Calculated properties

hexagonal tungsten trioxide in P6/mmm, +1% biaxial strain in the (11-20) plane by LAK (remark: doubtful) → hole effective mass (harmonic mean over directions) 1.830 m₀
Rb$_3$K$_3$H$_4$F$_2$ in C2 by BEEF-vdW → hole effective mass (harmonic mean over directions) 1.629 m₀
Sr2ZrTiO6 in P21/c, on the lattice of Sr2ZrSnO6 by DFT (PBEsol) (remark: doubtful) → hole effective mass (harmonic mean over directions) 3.386 m₀
C$_2$N$_2$Se$_3$ in Pnma by rVV10 → hole effective mass (harmonic mean over directions) 1.142 m₀
Sn$_3$HfS$_6$Se$_2$ in P3m1 by DFT-LDA → hole effective mass (harmonic mean over directions) 0.498 m₀
Cu$_4$CaSrO$_4$ in I$\bar{4}$m2 by r2SCAN meta-GGA → hole effective mass (harmonic mean over directions) 0.717 m₀
AlVSrS$_4$ in P4/nbm by HSE06 hybrid DFT → hole effective mass (harmonic mean over directions) 1.489 m₀, largest local magnetic moment (spin contribution) 1.817 μB
ScGaY$_4$N$_6$ in C2/m by DFT (PBEsol) → hole effective mass (harmonic mean over directions) 0.408 m₀
paraelectric barium aluminate, +2.4% uniaxial strain along [0001], other dimensions held by AK13 (remark: doubtful) → hole effective mass (harmonic mean over directions) 2.495 m₀
Mg2SiO4 in P-3m1, -2.4% biaxial strain in the (0001) plane by DFT (PBEsol) → hole effective mass (harmonic mean over directions) 3.415 m₀, elastic strain energy 9.889 meV per atom, average in-plane normal stress (+ tensile, − compressive) -6.306 GPa
SnMg$_4$SiO$_8$ in P3m1, +2% uniaxial strain along [1-100], other dimensions held by DFT (PBEsol) → hole effective mass (harmonic mean over directions) 3.344 m₀, elastic strain energy 1.669 meV per atom, uniaxial tensile stress (negative in compression) 2.512 GPa
Sr$_4$SbAsBr$_2$ in P2$_1$/m by DFT (PBEsol) → hole effective mass (harmonic mean over directions) 0.501 m₀
Mg2PN3 in Cmc21 by DFT (PBEsol) → hole effective mass (harmonic mean over directions) 1.155 m₀
CdGe$_2$Br$_6$ in C2/m, on the lattice of PbGe2Br6 by r2SCAN+rVV10 → hole effective mass (harmonic mean over directions) 1.207 m₀, median of the energy distribution of optical transitions 5.484 eV
CHN5O3 in Cc, -2.4% uniaxial strain along [001] by mTASK (remark: doubtful) → hole effective mass (harmonic mean over directions) 4.979 m₀
wurtzite-kesterite ZnAg$_2$SiS$_4$, at 3 GPa by GLLB-SC → hole effective mass (harmonic mean over directions) 0.886 m₀
Lu$_2$CN$_2$O$_2$ in P6$_3$/mmc, on the lattice of In2CN2O2 by r2SCAN meta-GGA → hole effective mass (harmonic mean over directions) 2.079 m₀, G$_H$ 30.78 GPa, Young's modulus (Voigt–Reuss–Hill average) 87.14 GPa, second-order elastic constant C$_{11}$ 248.8 GPa, second-order elastic constant C$_{12}$ 135.7 GPa
chalcopyrite copper aluminum disulfide in I$\bar{4}$2d, +1% biaxial strain in the (001) plane by DFT (PBEsol) → hole effective mass (harmonic mean over directions) 0.654 m₀, elastic strain energy 1.007 meV per atom, average in-plane normal stress (+ tensile, − compressive) 0.947 GPa; vs measured: unstrained CuAlS2 (I-42d): hole mass 1.1 m_e (single crystal, heavy holes, topmost valence band V1, from exciton translation mass 1.0-1.3, exciton reflectivity analysis)
FeN$_3$O$_3$Br in P6$_3$mc, at 2 GPa by HSE06+D3 (remark: doubtful) → hole effective mass (harmonic mean over directions) 3.231 m₀
IrInF$_6$ in R$\bar{3}$ by mBEEF (remark: doubtful) → hole effective mass (harmonic mean over directions) 7.324 m₀
In$_4$Rb$_4$As$_3$P in P1, on the lattice of K4In4As3P by DFT (PBEsol) → hole effective mass (harmonic mean over directions) 1.077 m₀
Zn$_2$Mg$_3$Se$_2$Te$_3$ in Imm2 by DFT (PBEsol) (remark: doubtful) → hole effective mass (harmonic mean over directions) 0.353 m₀
C11H24Cl6In2Te2 in P-1 by mBEEF → hole effective mass (harmonic mean over directions) 4.140 m₀
zinc thiogallate in Fd$\bar{3}$m by SCAN → hole effective mass (harmonic mean over directions) 0.698 m₀